Simulation summary

According to LDA, a neutral Si antisite on the C site (SiC) (site 2 of 3) in 6H-SiC (#186) (in the carbon-rich limit, using a cell of 48 atoms) (remark: doubtful: it includes the strain energy of another functional's geometry) has a formation enthalpy of 4.6 eV.

According to PBEsol, the neutral N self-interstitial (N_i) in epsilon-Ti2N (in the titanium-rich limit, using a cell of 24 atoms) (remark: doubtful: it includes the strain energy of another functional's geometry) has a formation enthalpy of 2.6 eV.